Task: estimate the r²SCAN on r²SCAN+rVV10 geometries result for a surface Hf atom (bonded to 6 O, and to Si of the adsorbate; 1.5 Å below the adsorbate-free surface's top heavy atom) beside intact adsorbed SiH2 on hydroxylated monoclinic HfO2(-111), with 2.3 terminal OH and 2.3 bridging OH per nm² (coverage 0.76 per nm²).
Answer: Hf Bader charge (ground state) 2.52 e and q<sub>Bader</sub>(Hf) with the core hole (hole charge included) 2.51 e